Task: estimate the HSE06 hybrid DFT result for the (010) facet of Al2GaYN4 (C2/m) (t_film = 4.6 Å).
Answer: calculated band gap 0.00 eV